Calculated properties

compound  space group  system  method  remark  result
diamond cubic Si  -  S substitutional complexed with an Au substitutional (S<sub>Si</sub>–Au<sub>Si</sub>), charge 0, spin 1/2, about Cs symmetry, nucleus: Si with 4 Si at 2.36 to 2.37 Å, 3.8 Å from the atom with the most spin, mean of 2 alike  DD-PBE0 on HSE06 geometries  -  atomic spin population (Voronoi partitioning) 0.045 electrons
bare Al(111) substrate  -  ordered monolayer of the phosphonic acid C6H6F9O3P (R-PO(OH)2 → RPO3H* + ½ H2, R = 1H,1H,2H,2H-perfluorohexyl), grafting density 3.63 molecules/nm², 1 per simulation cell  r2SCAN+rVV10 on rev-vdW-DF2 geometries  this kind of calculation missed its lab check; such changes were mostly too negative; a thicker slab binds a little more weakly  ΔΦ -0.15 eV
gaseous Te(SiMe3)Cl  -  name: chloro(trimethylsilyl)tellurium  binary-encounter-Bethe (BEB) theory on G0W0 levels//ωB97X-D3(BJ)  this method missed its lab check  peak electron-impact total ionization cross section (TICS) 22.4 Å²
β-Ga2O3  C2/m  Al on Ga's site next to Be on Ga's site, charge 0, at a 6-fold site of Ga and a 4-fold site of Ga, C1 symmetry, atom: the defect's Be, with 4 O as neighbours  r2SCAN  -  on-site IFC along the stiffest principal axis (rest of the lattice fixed) 15.9 eV/Å²; self-force constant along the middle principal axis with the rest of the lattice frozen 13.2 eV/Å²; lowest eigenvalue of the single-atom Hessian (all other atoms frozen) 4.28 eV/Å²
aqueous cleavage of the Si-H bond of SiH-H on an edge of a ten-atom cage cut from silicon and capped with H, as on a (100) face (a cluster model of silicon) by water (helped by H3PO4)  -  direct reaction in 1 M etchant without forming an adduct, 3 extra explicit solvent waters  ωB97M-V/C-PCM//B3LYP-D4  this method missed its lab check; the change with temperature is unreliable  log10 k (Eyring, per bond, k in s⁻¹, 80 °C, 1 M etchant) -11.7; log10 k (Eyring, per bond, k in s⁻¹, 160 °C, 1 M etchant) -9.1
alpha-quartz SiO2  P3221  Zr on Si's site next to interstitial O, net spin 1 μB at charge -1 and 0 μB at charge -2, in a metastable form at charge -2  HSE06  one vibration describes it poorly; such values missed their lab check  S (q = -1, from the q = -2 geometry) 44; ħω_eff, charge state q = -1, along the -1/-2 configuration coordinate 44 meV; S (q = -2, from the q = -1 geometry) 40; ħω_eff, charge state q = -2, along the -1/-2 configuration coordinate 55 meV
wurtzite GaN  -  Ga self-interstitial complexed with In substituting for Ga (Ga<sub>i</sub>–In<sub>Ga</sub>), charge +3, atom: Ga with 4 N at 1.93 to 2.31 Å and 6 Ga at 2.38 to 2.63 Å, part of the defect  r2SCAN  -  QTAIM atomic charge of Ga in the ground state 1.56 e; Ga Bader charge variation ΔQ with respect to the perfect lattice -0.05 e
Mn substituting for Ru at the coincidence interface of RuAl(110) with Ta-terminated WC-type TaN(0001)  -  substituting on the most open Ru site, one solute atom per 1.51 nm², matched at 6:10 surface cells, rotated by 24.7°, TaN strained by 1.6% and -0.5%  r2SCAN  not checked against measurements; an idealized interface, with no sites tried inside the TaN  E<sub>seg</sub> vs. substitutional solute in bulk RuAl (E<sub>seg</sub> < 0: segregation favored) 0.72 eV
monoclinic HfO<sub>2</sub>  P2<sub>1</sub>/c  F at an interstitial site complexed with Ti substituting for Hf (F<sub>i</sub>–Ti<sub>Hf</sub>), charge -2, spin 1/2, about C1 symmetry, nucleus: F with 3 Hf at 2.19 to 2.37 Å and 5 O at 2.28 to 2.52 Å, part of the defect, 3.25 Å from the atom with the most spin  r2SCAN on HSE06 geometries  -  atomic spin population (Voronoi partitioning) 0.004 electrons
zinc-blende AlP  -  Ni at an interstitial site (Ni<sub>i</sub>), charge state 0, 1×10²⁰ defects per cm³  HSE06 (partly with r2SCAN force constants) + T-matrix and Boltzmann transport  the same calculation in r2SCAN missed its lab check; rough, as an atom is too loosely held to be harmonic  κ<sub>ph</sub> at 300 K for a 20 nm phonon-boundary scattering length 12.3 W/m-K; κ<sub>ph</sub> at 300 K for a 100 nm phonon-boundary scattering length 27.1 W/m-K; κ<sub>ph</sub> at 300 K for a 1000 nm phonon-boundary scattering length 47.7 W/m-K
zinc-blende ZnS  F-43m  H at an interstitial site (H<sub>i</sub>), N↑ − N↓ equivalent to 0 μB at q = +1 and 1 μB at q = 0  HSE06 + one-dimensional multiphonon theory  a lower electronic state was found; one charge is never the lowest (negative U); one vibration describes it poorly; such values missed their lab check badly, and real capture can be far faster  direct multiphonon hole capture cross-section at 300 K, charge state 0 1.9e-17 cm²; direct multiphonon hole capture cross-section at 150 K, charge state 0 8.1e-19 cm²; direct multiphonon hole capture cross-section at 450 K, charge state 0 5.4e-17 cm²; hole capture coefficient C<sub>p</sub> at 300 K by direct multiphonon capture, initial charge state 0 2.1e-10 cm³/s; activation energy of the hole capture cross section near 300 K for charge state 0 0.09 eV
hydroxylated α-Al<sub>2</sub>O<sub>3</sub>(0001) with a bridging OH density of 15.3 nm⁻²  -  band of the bend of OH bonded to two Al (mixed with the bend of OH bonded to two Al and Ti; the 3rd highest in wavenumber of 3 such; 2 modes per cell) at the reacting site after the step O-SiMe3* + TiCl4 → O-TiCl3* + SiMe3Cl (earlier: SiMe3(NMe2) binds at O-H and loses NMe2 as HNMe2), 1.4 nm² supercell  rev-vdW-DF2  such values missed their lab check in r2SCAN+rVV10; the product may have lower forms; less sure, as it couples to atoms that were held  intensity-weighted average harmonic wavenumber 800 cm⁻¹
Zn<sub>0.67</sub>Mg<sub>0.33</sub>O with 4.17% cation-site Zr doping compensated by 4.17% cation-site vacancies in the layered-hexagonal (h-BN-type) phase, layers held planar  -  cell and ions relaxed to zero stress, single Zn<sub>28</sub>Mg<sub>16</sub>Zr<sub>2</sub>O<sub>48</sub> SQS cell  LDA  not checked against measurements  cell parameter a 3.415 angstrom; unit-cell edge c 4.335 angstrom
bare Au(111) substrate  -  ordered monolayer of the alkyne C12H5F17 (R-C≡CH → RCC* + ½ H2, R = 1H,1H,2H,2H-perfluorodecyl), grafting density 2.29 molecules/nm², 1 per simulation cell  BEEF-vdW on rev-vdW-DF2 geometries  this kind of calculation missed its lab check; such changes were mostly too negative; without the herringbone reconstruction  ΔΦ -0.51 eV
β-Si<sub>3</sub>N<sub>4</sub>(0001) terminated with 6.0 OH and 6.0 NH per nm², at an adsorbed HF coverage of 5.3 per nm²  -  surface unit cell of 1.50 nm²  r2SCAN+rVV10  a rebuilt layer, which a real surface needn't reach; from a provisional projection; the starting surface has a lower form  average ICOHP of the intact Si–N back bonds before surface modification (lifted surface Si bonded to 2 added F) -8.42 eV; ⟨ICOHP⟩ of intact Si–N back bonds after modification (lifted surface Si carrying 2 added F) -9.01 eV
clean Cu<sub>2</sub>O(111) surface  -  surface O atom (bonded to Cu, and to C and Al of the adsorbate; 1.1 Å above the adsorbate-free surface's top heavy atom) beside reacted AlMe2Cl (split into CH3AlCl (on Cu and O) and CH3O (with O from the slab, with no bond to the surface)), coverage 0.81 × 10¹⁴ cm⁻²  r2SCAN ΔSCF on r2SCAN+rVV10 geometries  its lab check passed, but had no case like this; another termination may be more stable; the surface is metastable, as it has a lower form; other products may be lower  E<sub>B</sub>(O 1s) (adsorbate-free surface E<sub>vac</sub> = 0, calibrated to one experimental line) 537.52 eV; O 1s chemical shift referenced to the substrate's own O 1s line 1.78 eV; initial-state contribution to the O 1s core-level shift relative to the substrate peak 0.28 eV; core-hole screening contribution to the O 1s BE shift relative to the substrate signal 1.50 eV
reaction Pt(acac)2(g) + 23 H2O2(g) → Pt(s) + 10 CO2(g) + 30 H2O(g)  -  acac: acetylacetonate  r2SCAN+rVV10//rev-vdW-DF2  this method missed its lab check, putting depositions too far uphill  reaction energy (electronic) -73.99 eV; Δ<sub>r</sub>G at 200 °C, p<sub>i</sub> = 1 bar for every gas -84.97 eV; Δ<sub>r</sub>G at 300 °C, p<sub>i</sub> = 1 bar for every gas -87.13 eV; Δ<sub>r</sub>G at 400 °C, p<sub>i</sub> = 1 bar for every gas -89.23 eV
CH<sub>3</sub>OH* dissociation to CH<sub>3</sub>O* + H* on C<sub>2</sub>H<sub>5</sub>/Ru(10-15) with 5.9 C<sub>2</sub>H<sub>5</sub> species/nm²  -  1.35 nm² surface supercell  harmonic transition-state theory on rev-vdW-DF2  this method missed its lab check on clean surfaces' barriers; the layer has a lower arrangement that the search missed; the search may have missed a lower arrangement of the layer  log10 of the forward rate constant in s⁻¹ at 200 °C 7.9; log10 of the forward rate constant in s⁻¹ at 300 °C 8.8; log10 of the forward rate constant in s⁻¹ at 400 °C 9.4
bare Ir(111) substrate  -  ordered monolayer of the phosphonic acid C8H19O3P (R-PO(OH)2 → RPO3* + H2, R = octyl), grafting density 3.93 molecules/nm², 1 per simulation cell  rev-vdW-DF2  this kind of calculation missed its lab check; such tilts were far too large  angle between the chain axis and the surface normal 46 degrees
interstitial O near the interface of amorphous ZrO2 on amorphous Al2O3  -  5.1 Å into the amorphous Al2O3 from interface 2, bonded to 2 O at charge +2, bonded to 3 Al at charge -2  TASK  one site in one model; the glass itself may hold the carrier; the defect moves or rebonds away from this site; its depth differs with its charge; the same calculation in HSE06 missed its lab check  (+2/0) charge transition level above the VBM of amorphous ZrO<sub>2</sub> 0.50 eV
oxygen vacancy with incorporated hydrogen near the interface between amorphous HfO<sub>2</sub> and the amorphous Al<sub>2</sub>O<sub>3</sub> beneath it  -  in the amorphous Al<sub>2</sub>O<sub>3</sub>, 0.1 Å away from interface 1  HISS  one site in one model; a metastable level in HSE06; the glass itself may hold the carrier; the passivant doesn't stay bonded at the defect; the defect moves or rebonds away from this site; a nearby site is lower; a lower state of another sort isn't counted; includes a wider rearrangement of the stack; its depth differs with its charge; the same calculation in HSE06 missed its lab check  (+3/+2) charge transition level above the VBM of amorphous HfO<sub>2</sub> 6.19 eV
Mo/o-ZrO<sub>2</sub>/Mo stack in short circuit ((001)-oriented Pca2_1 film, (110)-oriented metal)  -  8 cation planes thick, bcc Mo strained to fit the film, abrupt single-domain model, polarization counted from cubic fluorite, with 1/2 N added for each outermost cation at its top interface, polarized toward the top interface  PBEsol with a finer k-mesh on r2SCAN+rVV10 geometries  the same calculation in HSE06 missed its lab check  n-type Schottky barrier with polarisation pointing away from the interface 1.15 eV; electron barrier Φ<sub>e</sub> at the interface with positive bound polarization charge 0.69 eV; hole barrier height for polarization directed away from the interface 2.72 eV; hole Schottky barrier height with polarization pointing toward the interface 3.17 eV
Si-H bond oxidation by H<sub>2</sub>O<sub>2</sub> together with HF in water, with the Si(SiH<sub>3</sub>)<sub>3</sub>-H cluster representing silicon  -  3 additional explicit water molecules, 1 M preassociated etchant, single-step oxidation  PBE0-D3(BJ)/SMD//B3LYP-D4  this method missed its lab check  free energy of activation ΔG<sub>act</sub> (25 °C, max. rise from reactants or any prior minimum) 131.3 kJ/mol; log10 of the per-bond transition state theory rate in s⁻¹ at 25 °C with 1 M preformed etchant complex -10.2
gas-phase ligand exchange between TaH(CH<sub>3</sub>O)<sub>4</sub> and AlH<sub>3</sub> to form TaH<sub>2</sub>(CH<sub>3</sub>O)<sub>3</sub> and AlH<sub>2</sub>(CH<sub>3</sub>O)  -  -  PBE0-D3(BJ)//ωB97X-D3(BJ)  not checked against measurements  ΔH<sub>rxn</sub> at 298 K 12.3 kJ/mol
one Cl atom on freestanding h-BN monolayer with a 4-atom nanopore (one B and its 3 nearest neighbours missing)  -  at the saddle point for passage through the sheet  RPBE-D3(0) on r2SCAN+rVV10 geometries  bonds of the sheet break open  total magnetization 1 μB
ζ-Nb<sub>2</sub>O<sub>5</sub>  -  Bi substituting for Nb (Bi<sub>Nb</sub>)  HSE06  -  d<sub>min</sub>(Bi–O), q = +1 2.02 angstrom; Bi off-site displacement, q = +1 0.20 angstrom; d<sub>min</sub>(Bi–O), q = 0 1.99 angstrom; Bi off-site displacement, q = 0 0.09 angstrom; d<sub>min</sub>(Bi–O), q = -2 2.12 angstrom; Bi off-site displacement, q = -2 0.11 angstrom
amorphous 2:3:1 indium-gallium-zinc oxide  -  Zn atom (bonded to 4 O; 3.13 Å from the defect) at an O vacancy holding two H (charge 0; as two H on metals; the missing O was bonded to 1 In and 2 Ga; nearest metals Ga at 2.0 Å, In at 2.1 Å, Ga at 2.5 Å, In at 3.0 Å and Ga at 3.4 Å)  HSE06 on r2SCAN geometries  such values missed their lab check; a learned potential made the glass  ⁶⁷Zn C_Q 27.0 MHz
a shorted capacitor of polar (Pca21) Hf0.5Zr0.5O2 (001) between O-ended RuO2(100) electrodes  -  8 cation planes thick, ordered alloy, rutile RuO2 strained to fit the film, abrupt single-domain model, polarization counted from cubic fluorite, with 1/2 O removed for each outermost cation at its top interface, polarized toward the top interface, polarity named as it started, at the interface that the polarization points toward  r2SCAN+rVV10  not checked against measurements; the film didn't stay uniform, so its phase and any polarization are only the starting ones; the relaxation didn't fully converge; an electrode reconstructed; the film reconstructed here  surface density of contacts between the film's Hf and the electrode's Ru 7.6 per nm²; closest Hf(film)···Ru(electrode) contact 2.98 angstrom; average Hf(film)–Ru(electrode) bond length 3.31 angstrom
TiSi  Pnma  freestanding 2.93 nm (100) film, slab of 36 atomic layers cleaved to leave Ti 0.86 Å above the underlying Si plane on each face  PBEsol on rescaled r2SCAN geometries  not checked against measurements  energy per atom relative to the bulk crystal at 0 K 0.163 eV/atom; energy relative to bulk, normalised to the nominal surface area (T = 0 K) 2.62 J/m^2
amorphous Ga-Zn oxide (Ga:Zn = 5:1)  -  Ga atom (with a share of the trapped electrons; neighbours O at 1.86, 1.88 and 1.90 Å; nearest metal Ga at 2.43 Å; 1.55 Å from the defect) at an O vacancy holding one H (charge -1; as H on metal; the missing O was bonded to 3 Ga; nearest metals Ga at 1.5 Å, Ga at 1.5 Å, Ga at 1.8 Å, Ga at 3.3 Å and Ga at 3.5 Å)  r2SCAN  a learned potential made the glass; metals trap two of the electrons  change in atomic-sphere s occupancy Δn<sub>s</sub> (same atom, with the defect minus without) 0.06
aqueous Al-N scission with HF as the etching species (Al(OH)<sub>2</sub>(H<sub>2</sub>O)-NH<sub>2</sub> cluster for AlN)  -  pathway with the entering group first bound to the metal, at 1 M etchant with 3 more explicit waters  DLPNO-CCSD(T)/CBS//B3LYP-D4 plus ωB97M-V/SMD solvation  this method missed its lab check; includes the metal's uptake of water; the metal may hold too few waters  free energy of the pre-reaction complex with respect to the isolated reactants at 25 °C 5.3 kJ/mol; relative Gibbs energy of TS1 (Al-F bond forming and H transfer, 25 °C, separated reactants taken as zero) 29.2 kJ/mol; G<sub>rel</sub> of the intermediate after coordination of a new non-water ligand to the metal and before bond cleavage (25 °C, reference: separated reactants) -34.4 kJ/mol; ΔG of TS2 vs. separated reactants (Al–N cleavage, 25 °C) 0.5 kJ/mol; Gibbs energy ΔG of the post-reactive complex relative to the reactants at infinite separation (25 °C) -46.0 kJ/mol
CuInP<sub>2</sub>S<sub>6</sub>-type monolayer of CuInP<sub>2</sub>Se<sub>6</sub>  -  at +2% biaxial strain, uniform polarization reversal at fixed lattice, at the transition state  r2SCAN+rVV10  not checked against measurements  shortest In–Se bond length for 6-coordinate In 2.77 angstrom; maximum In-Se distance for In with 6 neighbors 2.85 angstrom; shortest Cu–Se bond length for 6-coordinate Cu 2.46 angstrom; maximum Cu-Se distance for Cu with 6 neighbors 3.24 angstrom